First-principles data

## Ti4SeS (P4mm)
r2SCAN+rVV10 results
shear modulus: 51 GPa
Young's modulus of elasticity: 123 GPa

## intermetallic La3Mg3Ni2Al (P-62m)
DFT-PBEsol results
shear modulus: 26 GPa
Young's modulus of elasticity: 67 GPa

## AlAsO4 (Cmmm)
r2SCAN+rVV10 results
shear modulus: 162 GPa
Young's modulus of elasticity: 397 GPa

## manganese scandium nitride (Mn4ScN5) (Immm)
DFT-r2SCAN results
shear modulus: 124 GPa
Young's modulus of elasticity: 308 GPa

## barium copper gold silicide (Ba3Cu3AuSi2) (P-62m)
DFT-r2SCAN results
shear modulus: 21 GPa
Young's modulus of elasticity: 56 GPa

## B5As3S3 (Cc)
r2SCAN+rVV10 results
shear modulus: 102 GPa
Young's modulus of elasticity: 236 GPa

## zirconium carbide (Zr10C9) (C2/c)
DFT-r2SCAN results
shear modulus: 158 GPa
Young's modulus of elasticity: 377 GPa

## NaLiGd2Mg2Si2O8F4 (I41/acd)
DFT-r2SCAN results
shear modulus: 69 GPa
Young's modulus of elasticity: 173 GPa

## Zr2Se3 (C2/m)
r2SCAN+rVV10 results
shear modulus: 44 GPa
Young's modulus of elasticity: 110 GPa

## barium platinum oxide (Ba4PtO6) (R-3c)
DFT-r2SCAN results
shear modulus: 39 GPa
Young's modulus of elasticity: 102 GPa

## yttrium scandium rhodium telluride (YScRh2Te2) (I-42d)
r2SCAN+rVV10 results
shear modulus: 52 GPa
Young's modulus of elasticity: 136 GPa

## TiSi2O6 (P-1)
DFT-r2SCAN results
shear modulus: 30 GPa
Young's modulus of elasticity: 76 GPa

## HgIn2SnSe2S4 (I41/amd)
r2SCAN+rVV10 results
shear modulus: 18 GPa
Young's modulus of elasticity: 48 GPa

## barium silver phosphide (BaAgP) (P63/mmc)
r2SCAN+rVV10 results
shear modulus: 37 GPa
Young's modulus of elasticity: 93 GPa

## SrMgPI (P3m1)
DFT-r2SCAN results
shear modulus: 18 GPa
Young's modulus of elasticity: 47 GPa

## CaLu2ZrS6 (C2/c)
r2SCAN+rVV10 results
shear modulus: 33 GPa
Young's modulus of elasticity: 80 GPa

## BaSc2Se4 (Pmmn)
DFT-r2SCAN results
shear modulus: 23 GPa
Young's modulus of elasticity: 60 GPa

## iron aluminum silicide (FeAl3Si2) (Pbcn)
DFT-r2SCAN results
shear modulus: 89 GPa
Young's modulus of elasticity: 216 GPa

## lanthanum nickel germanide (LaNiGe2) (Cmcm)
DFT-r2SCAN results
shear modulus: 56 GPa
Young's modulus of elasticity: 142 GPa

## cubic LaAlO3 (Pm-3m)
DFT-r2SCAN results
shear modulus: 144 GPa
Young's modulus of elasticity: 352 GPa

## intermetallic Ba4Bi3 (I-43d)
r2SCAN+rVV10 results
shear modulus: 14 GPa
Young's modulus of elasticity: 36 GPa

## LuBi2Cu3O3Se3 (Pmmn)
DFT-r2SCAN results
shear modulus: 36 GPa
Young's modulus of elasticity: 96 GPa

## calcium beryllium arsenide (Ca2BeAs2) (Ibam)
r2SCAN+rVV10 results
shear modulus: 39 GPa
Young's modulus of elasticity: 97 GPa

## cesium titanium antimonide (CsTi8Sb9) (P-6m2)
r2SCAN+rVV10 results
shear modulus: 34 GPa
Young's modulus of elasticity: 88 GPa

## rhodium tin telluride (Rh2SnTe) (Pmn21)
r2SCAN+rVV10 results
shear modulus: 57 GPa
Young's modulus of elasticity: 151 GPa

## Na2NdHSiO4 (I4/mcm)
DFT-r2SCAN results
shear modulus: 53 GPa
Young's modulus of elasticity: 132 GPa

## intermetallic NbTcOsAl (F-43m)
DFT-r2SCAN results
shear modulus: 109 GPa
Young's modulus of elasticity: 285 GPa

## MgGe2Te2 (P-3m1)
r2SCAN+rVV10 results
shear modulus: 21 GPa
Young's modulus of elasticity: 55 GPa

## fluorite-type PtGa2 (Fm-3m)
DFT-r2SCAN results
shear modulus: 24 GPa
Young's modulus of elasticity: 69 GPa

## Na2Ni2Mo3O12 (P-1)
r2SCAN+U results
shear modulus: 25 GPa
Young's modulus of elasticity: 65 GPa

## HgZnGa3As3Se2 (P1)
r2SCAN+rVV10 results
shear modulus: 34 GPa
Young's modulus of elasticity: 87 GPa

## titanium molybdenum indium carbide (TiMo2In2C2) (P63/mmc)
DFT-r2SCAN results
shear modulus: 86 GPa
Young's modulus of elasticity: 220 GPa